Calculated properties

r2SCAN+rVV10 run on (101) surface of α-cristobalite SiO2 with 4.9 Q³ silanols per nm², reaction O-H* + Ta(OMe)5 → O-Ta(OMe)4* + MeOH (first ligand exchange), lateral cell size 1.63 nm² (remark: charges from the smooth valence density) finished: Bader charge of the reacting Ta atom at the transition state = 2.94 e